| compound | system | functional | remark | atomic charge of Sn from Bader analysis [e] | summed ligand Bader charge [e] | Δz(Sn), outward positive [Å] | smallest bond length linking the tin atom to the surface [Å] | no. of Sn-surface bonds left |
|---|---|---|---|---|---|---|---|---|
| bare rutile-phase SnO2(110) slab | top Sn atom (originally bonded to 5 O) carrying 1 Me2amd (the surface has 1 H on its O atoms; Me2amd = N,N'-dimethylacetamidinate), 1.29 nm² slab cell | r2SCAN+rVV10 | sensitive to the slab's thickness | 2.56 | -0.44 | 0.13 | 2.04 | 5 |